Calculated properties

| compound | space group | system | functional | remark | result |
|---|---|---|---|---|---|
| Bi2Si2O7 | C2/m, monoclinic | vanadium replacing Bi, in the growth that favours it most | r²SCAN with HSE06 band edges | - | formation energy with Fermi level at valence band top (charge +2) -1.76 eV; formation energy with Fermi level at valence band top (charge +1) -0.92 eV; formation energy with Fermi level at valence band top (charge 0) 0.65 eV; formation energy with Fermi level at valence band top (charge -1) 3.34 eV |
| Ba3W2O9 | R-3c, rhombohedral | vacant W site (Va_W), in the growth that favours it most | r²SCAN with HSE06 band edges | - | formation energy with Fermi level at valence band top (charge -2) 10.08 eV; formation energy with Fermi level at valence band top (charge -3) 13.27 eV; formation energy with Fermi level at valence band top (charge -4) 16.67 eV; formation energy with Fermi level at valence band top (charge -5) 20.32 eV; formation energy with Fermi level at valence band top (charge -6) 23.70 eV |
| rhombohedral samarium oxyfluoride | - | antisite O on the F sublattice (O_F), in the growth that favours it most | r²SCAN with HSE06 band edges | - | formation energy with Fermi level at valence band top (charge 0) 1.43 eV |
| Ba3Sr3Sb2N2 | P63/mmc | N vacancy, in the growth that favours it most | r²SCAN+rVV10 with HSE06 band edges | further charges may be stable | formation energy with Fermi level at valence band top (charge +3) -1.84 eV; formation energy with Fermi level at valence band top (charge +2) -1.73 eV; formation energy with Fermi level at valence band top (charge +1) -0.57 eV |
| Zn2SeS | P3m1 | Mn on Zn's site, site 1b at 1/3 2/3 0.48, in the growth that favours it most | r²SCAN with HSE06 band edges | - | formation energy with Fermi level at valence band top (charge +1) 0.38 eV; formation energy with Fermi level at valence band top (charge 0) 0.24 eV |
| ordered MgTe0.5S0.5 | P3m1, trigonal | Mn replacing Mg (Mn_Mg), site 1b at 1/3 2/3 0.44, in the growth that favours it most | r²SCAN+rVV10 with HSE06 band edges | - | formation energy with Fermi level at valence band top (charge +2) 0.56 eV; formation energy with Fermi level at valence band top (charge +1) -0.15 eV; formation energy with Fermi level at valence band top (charge 0) 0.05 eV |
| Ca2ZrTiSi2O10 | P-1, triclinic | Mn replacing Zr (Mn_Zr), in the growth that favours it most | r²SCAN with HSE06 band edges | further charges may be stable | formation energy with Fermi level at valence band top (charge +3) -1.24 eV; formation energy with Fermi level at valence band top (charge +2) -1.36 eV; formation energy with Fermi level at valence band top (charge +1) -0.73 eV; formation energy with Fermi level at valence band top (charge 0) 0.54 eV; formation energy with Fermi level at valence band top (charge -1) 3.45 eV |
| PdGeO4 | C2/m | Cl on O's site, site 4i at 0.11 0 0.38, in equilibrium with the phases into which the crystal would decompose | r²SCAN+rVV10 with HSE06 band edges | further charges may be stable | formation energy with Fermi level at valence band top (charge +1) 0.22 eV |
| antimony(III) oxide | Pccn, orthorhombic | interstitial Cu (Cu_i), in the growth that favours it most | r²SCAN with HSE06 band edges | - | formation energy with Fermi level at valence band top (charge +1) -0.22 eV |
| Sr2VN3 | C2/c, monoclinic | Mo replacing vanadium (Mo_V), in the growth that favours it most | r²SCAN with HSE06 band edges | further charges may be stable | formation energy with Fermi level at valence band top (charge 0) 0.58 eV |
| indium gallium zinc oxide | R3m, rhombohedral | Bi replacing Ga (Bi_Ga), in the growth that favours it most | r²SCAN with HSE06 band edges | further charges may be stable | formation energy with Fermi level at valence band top (charge +2) -1.12 eV; formation energy with Fermi level at valence band top (charge +1) 0.02 eV |
| Sr4AlNbO8 | P21/c, monoclinic | vacant Nb site (Va_Nb), in the growth that favours it most | r²SCAN with HSE06 band edges | further charges may be stable | formation energy with Fermi level at valence band top (charge +1) 3.29 eV; formation energy with Fermi level at valence band top (charge 0) 4.35 eV; formation energy with Fermi level at valence band top (charge -1) 5.66 eV; formation energy with Fermi level at valence band top (charge -2) 8.13 eV; formation energy with Fermi level at valence band top (charge -3) 10.29 eV; formation energy with Fermi level at valence band top (charge -4) 12.68 eV |
| MgPdPt2O6 | Cmmm | Pd on Mg's site, in equilibrium with the phases into which the crystal would decompose | r²SCAN with HSE06 band edges | - | formation energy with Fermi level at valence band top (charge +1) 0.25 eV |
| LaSb3O9 | Cmcm, orthorhombic | O self-interstitial (O_i), in the growth that favours it most | r²SCAN with HSE06 band edges | - | formation energy with Fermi level at valence band top (charge +2) 0.31 eV |
| V2WO8 | Cm | Mo on V's site, site 2a at 0.38 0 0.21, in the growth that favours it most | r²SCAN with HSE06 band edges | further charges may be stable | formation energy with Fermi level at valence band top (charge +1) -2.60 eV |
| Cd4Te3S | Pmm2 | interstitial S, in the growth that favours it most | r²SCAN+rVV10 with HSE06 band edges | - | formation energy with Fermi level at valence band top (charge +2) 1.58 eV |